Calculated properties

- reaction Mo(C6H6)2* → Mo(cyclo[CCHCHCHCHCH])(C6H6)* + H* on Mo(110) precovered with 11.4 O per nm², surface cell area 1.75 nm²: harmonic transition-state theory on optB88-vdW//rev-vdW-DF2 (remark: the same calculation in rev-vdW-DF2 missed its lab check on clean surfaces' barriers; the layer rearranges into a higher form than its reference, and a lower one may exist; the layer has a lower arrangement that the search missed; the barrier may be too high, as the path starts above the reactants' lowest state) log10 k<sub>b</sub> (s⁻¹ per site, unit coverages) at 300 °C -7.7
- fragmentation of surface-bound Co(CO)(NO) into surface-bound Co(NO) and CO on CoSi(100) with Co/Si termination and a pre-existing Si adlayer of 15.4 atoms nm⁻², surface cell area 1.17 nm²: harmonic transition-state theory on optB88-vdW//rev-vdW-DF2 (remark: the same calculation in rev-vdW-DF2 missed its lab check on clean surfaces' barriers; the surface itself rearranges) log10 k<sub>b</sub> (s⁻¹ per site, unit coverages) at 300 °C 5.7
- the reaction Hhfac* → hfac* + H* on Al-terminated θ-CuAl2(001), Hhfac: hexafluoroacetylacetone (enol), hfac: hexafluoroacetylacetonate: harmonic transition-state theory on RPBE//rev-vdW-DF2 (remark: the surface itself rearranges) log10 k<sub>b</sub> (s⁻¹ per site, unit coverages) at 300 °C 2.2
- the reaction Rh(cyclo[CCHCHCHCH])(C2H4)2* → Rh(C2H4)2* + cyclo[CCHCHCHCH]* on Rh(211): harmonic transition-state theory on RPBE//rev-vdW-DF2 (remark: a pose with a barely broken bond is lower; no saddle, and the path may rise further) log10 k<sub>b</sub> (s⁻¹ per site, unit coverages) at 300 °C 7.3
- dissociation of Ti(CH<sub>3</sub>C(CH<sub>3</sub>)O)* into Ti* and CH<sub>3</sub>C(CH<sub>3</sub>)O* on Al-terminated Al<sub>3</sub>Ti(110): harmonic transition-state theory on r2SCAN+rVV10//rev-vdW-DF2 (remark: the same calculation in rev-vdW-DF2 missed its lab check on barriers) log10 k<sub>b</sub> (s⁻¹ per site, unit coverages) at 300 °C 9.1
- the reaction NH3* + O* → NH2* + OH* on Co(0001): harmonic transition-state theory on optB88-vdW//rev-vdW-DF2 (remark: the same calculation in rev-vdW-DF2 missed its lab check on barriers) log10 k<sub>b</sub> (s⁻¹ per site, unit coverages) at 300 °C 7.8
- surface step Si<sub>2</sub>H<sub>6</sub>* + I* ⟶ SiH<sub>3</sub>SiH<sub>2</sub>* + HI* on TaSi<sub>2</sub>(10-12) terminated by Si: harmonic transition-state theory on rev-vdW-DF2 (remark: this method missed its lab check on barriers) log10 k<sub>b</sub> (s⁻¹ per site, unit coverages) at 300 °C 11.5
- reaction Ru(PhEt)(chd)* + O* → Ru(PhEt)* + cyclo[CH(O)CH2CH2CHCHCH]* on Ru(10-15), PhEt: ethylbenzene, chd: 1,3-cyclohexadiene: harmonic transition-state theory on optB88-vdW//rev-vdW-DF2 (remark: the same calculation in rev-vdW-DF2 missed its lab check on barriers; the barrier may be far too high, as the path may not begin at the reactant's lowest pose; the path may not begin at the reactant's pose; DFT didn't follow the whole path) log10 k<sub>b</sub> (s⁻¹ per site, unit coverages) at 300 °C -10.6
- loss of one H atom from adsorbed SiH<sub>2</sub>F<sub>2</sub> to the Ni/Si-terminated NiSi(111) surface, leaving SiHF<sub>2</sub>* and H*: harmonic transition-state theory on RPBE//rev-vdW-DF2 log10 k<sub>b</sub> (s⁻¹ per site, unit coverages) at 300 °C -0.1, base-10 logarithm of the reactive sticking coefficient at 300 °C -7.9
- reaction SiH3Cl* → SiH3* + Cl* on Si-terminated NiSi2(111) precovered with 3.3 (EtCp) per nm², surface cell area 1.54 nm²: harmonic transition-state theory on r2SCAN+rVV10//rev-vdW-DF2 (remark: the same calculation in rev-vdW-DF2 missed its lab check on clean surfaces' barriers; the layer rearranges into a lower form than its reference; the layer has a lower arrangement that the search missed; the barrier may be too high, as the path starts above the reactants' lowest state; the surface itself rearranges; the search may have missed a lower arrangement of the layer) log10 k<sub>b</sub> (s⁻¹ per site, unit coverages) at 300 °C -3.0
- surface decomposition of AlBrI* to AlI* + Br* on the Al termination of Al<sub>3</sub>Ta(110): harmonic transition-state theory on r2SCAN+rVV10//rev-vdW-DF2 (remark: the same calculation in rev-vdW-DF2 missed its lab check on barriers; the surface itself rearranges) log10 k<sub>b</sub> (s⁻¹ per site, unit coverages) at 300 °C 12.8
- reaction Al(acac)(CH3)* → Al(acac)* + CH3* on Al/Co-terminated CoAl(110), acac: acetylacetonate: harmonic transition-state theory on rev-vdW-DF2 (remark: this method missed its lab check on barriers) log10 k<sub>b</sub> (s⁻¹ per site, unit coverages) at 300 °C 8.9